{"compound": "monoclinic InAlO₃", "space_group": "C2/c", "system": "interstitial H (Hᵢ)", "method": "the study of a defect in DD-RSH-CAM (with r²SCAN's lattice and size correction)", "DD-RSH-CAM formation energy of H_i⁺ at the VBM referenced to H₂ gas [eV]": -3.86}
{"compound": "Hf5Sn7O24", "space_group": "P2", "system": "interstitial H", "method": "the study of a defect in DD-RSH-CAM (with r²SCAN+rVV10's lattice and size correction)", "DD-RSH-CAM formation energy of H_i⁺ at the VBM referenced to H₂ gas [eV]": -3.43}
{"compound": "monoclinic Li₆MgCd₃Sb₂O₁₂", "space_group": "P2", "system": "interstitial H (Hᵢ)", "method": "the study of a defect in DD-RSH-CAM (with r²SCAN's lattice and size correction)", "DD-RSH-CAM formation energy of H_i⁺ at the VBM referenced to H₂ gas [eV]": -2.94}
{"compound": "orthorhombic AlSbO₄", "space_group": "Pna2₁", "system": "interstitial H (Hᵢ)", "method": "the study of a defect in DD-RSH-CAM (with r²SCAN+rVV10's lattice and size correction)", "DD-RSH-CAM formation energy of H_i⁺ at the VBM referenced to H₂ gas [eV]": -3.57}
{"compound": "monoclinic Ca₂AlSbO₆", "space_group": "P2₁/c", "system": "interstitial H (Hᵢ)", "method": "the study of a defect in DD-RSH-CAM (with r²SCAN+rVV10's lattice and size correction)", "DD-RSH-CAM formation energy of H_i⁺ at the VBM referenced to H₂ gas [eV]": -2.79}
{"compound": "triclinic SbPS₄", "space_group": "P1̄", "system": "interstitial H (Hᵢ)", "method": "the study of a defect in DD-RSH-CAM (with r²SCAN+rVV10's lattice and size correction)", "DD-RSH-CAM formation energy of H_i⁺ at the VBM referenced to H₂ gas [eV]": -0.57}
{"compound": "monoclinic CaYZnSbO₆", "space_group": "Pc", "system": "interstitial H (Hᵢ)", "method": "the study of a defect in DD-RSH-CAM (with r²SCAN+rVV10's lattice and size correction)", "DD-RSH-CAM formation energy of H_i⁺ at the VBM referenced to H₂ gas [eV]": -2.94}
{"compound": "monoclinic As₂O₅", "space_group": "P2₁/c", "system": "interstitial H (Hᵢ)", "method": "the study of a defect in DD-RSH-CAM (with r²SCAN's lattice and size correction)", "DD-RSH-CAM formation energy of H_i⁺ at the VBM referenced to H₂ gas [eV]": -4.14}
{"compound": "monoclinic Na₆MgCd₃Sb₂O₁₂", "space_group": "P2", "system": "interstitial H (Hᵢ)", "method": "the study of a defect in DD-RSH-CAM (with r²SCAN's lattice and size correction)", "DD-RSH-CAM formation energy of H_i⁺ at the VBM referenced to H₂ gas [eV]": -2.75}